First-principles data

| Compound | Space group | Case | Functional | Remark | Calculated electronic band gap [eV] | experimental value |
|---|---|---|---|---|---|---|
| Ge3Si | P-6m2, no. 187 | uniaxial strain ∥ [0001]: -1% | GFN1-xTB (tight binding) | doubtful: the gap is so narrow that the bands may be crossed or inverted | 0.07 | - |
| SnAl2MgO6 | P-3m1, no. 164 | - | HSE06 hybrid DFT | - | 1.27 | - |
| GeSi5 | P3m1 | +2% biaxial strain in the (0001) plane, other dimensions held | DFT (PBE) | - | 0.37 | - |
| rock-salt MgSe | Fm-3m | - | B3LYP | - | 3.04 | MgSe (zinc blende, F-43m): band gap 4.05 eV (300 K) |